Calculated properties

Within RPBE, Cl→Al substitution (Cl in place of Al) at the Σ3 (112)[11̄0] symmetric tilt GB in CsCl-structure IrAl (solute coverage of one atom per 0.88 nm²) (remark: not checked against measurements) is found to have a segregation energy from a substitutional site in bulk IrAl (negative if bound) (most stable site) of -0.99 eV.